First-principles data

ωB97M-V//ωB97X-D3(BJ) run on gas-phase dissociation ZnEt(iPr)⁻ → ZnEt⁻ + iPr (remark: not checked against measurements; more diffuse functions might bind the anion more; the ion is at best metastable) finished: dissociation energy at 0 K = 1.37 eV